DFT results

compound; symmetry; case; measured; functional; remark; result
cubic Li8SO3; Pm-3m; -; -; PBE; -; maximum zone-centre phonon frequency ω_max of the modelled cell 723.3 cm⁻¹
orthorhombic NiSi (010); Pmmn; 8.1 Å thick; NiSi (Pnma): work function = 4.84 eV; vdW-DF2; -; workfunction 4.82 eV
Mg3ZnO4; P4/mmm; neutral H interstitial, under +1.6% of biaxial strain in the (001) plane, 32-atom cell; -; PBE; -; greatest distance moved by any host atom 0.324 angstrom
hexagonal VSSe; P6_3mc; ultrathin sheet, number of layers: 2; -; PBE+D3(BJ); -; "DOS within ~0.2 eV of EF 0.343 states/eV per atom; degree of spin polarisation around EF -19.74 %; maximum atom-resolved spin moment 0.854 μB"
C15 ZrV2; Fd-3m; Hf_{Zr}, x_Hf = 25%; -; PBEsol; -; "unit-cell parameter a 7.247 angstrom; avg. dopant–NN distance (16 neighbors) 3.026 angstrom; volume change per atom -0.391 %"
NaLaO2; -; film with its surfaces parallel to the (110) planes, with a thickness of about 8 Å; -; PBEsol; -; E_vac − E_VBM 3.42 eV
rhombohedral Li2SbAsO6; R3; -; -; mBJ; -; calculated bandgap energy 5.15 eV
CaF2-type CoSi2; -; -; -; r²SCAN; -; "DOS within ~0.2 eV of EF 0.323 states/eV per atom; average Fermi velocity 7.856 10⁵ m/s"
monoclinic Ta2WMo2; C2/m; -; -; EAM (force field); -; "modulus of rigidity (Hill average) 103.7 GPa; polycrystalline Young's modulus (Hill) 272.7 GPa; polycrystalline Poisson's ratio ν (Hill average) 0.315; longitudinal sound velocity vl (polycrystalline) 5.084 km s⁻¹; polycrystalline shear wave velocity 2.643 km s⁻¹; elastic Debye temperature θD 345.9 K"
rhombohedral LaY2AlO6; R3; -; -; PBEsol; -; "stiffness matrix element C13 99.53 GPa; stiffness matrix element C33 171.8 GPa; stiffness matrix element C44 55.37 GPa; polycrystalline Poisson's ratio ν (Hill average) 0.336"
tetragonal AgFeAs (001); P4/nmm; 6.1 Å thick; -; PBEsol; doubtful; calculated bandgap energy 0.00 eV
Cu2AlGaS4; I-4; -; -; PBE+D3(BJ); -; mixing energy relative to CuAlS2 and CuGaS2 in the I-42d structure 1.471 meV per atom
alpha′-CoFe; -; -; ordered moment = 2.9 μB (for Fe, ordered alloy, neutron diffraction and magnetometer); r²SCAN; -; "DOS within ~0.4 eV of EF 0.379 states/eV per atom; degree of spin polarisation around EF -28.36 %; maximum atom-resolved spin moment 3.037 μB"
hexagonal WSeTe; P6_3mc; ultrathin sheet, number of layers: 2; -; PBE; doubtful; electron affinity (EA) 4.43 eV
monoclinic Ga5AlAs6; Pm; V_{As}^0 (site 4 of 6), vs. pure elements, 24 atoms/cell; -; r²SCAN; doubtful; formation enthalpy 3.49 eV
monoclinic Sn2SeTe (100); C2/m; 21.3 Å thick; -; LDA; -; workfunction 4.20 eV